| compound | symmetry | system | method | result |
|---|---|---|---|---|
| Zr2CrAl3 | R-3m | - | r2SCAN | mean energy for a set of vacant lattice sites 1.85 eV |
| Al1 Cu8 Fe3 Ni4 S16 | P-4 | neutral Cu monovacancy (VCu) | r2SCAN | change in total cell magnetization due to one vacancy 0.02 μ_B |